[WC] MoWO6 in No. 99 (remark: doubtful: it includes the strain energy of another functional's geometry): energy of mixing from WO3 and MoO3 in the P4/nmm structure = 2.422 meV/atom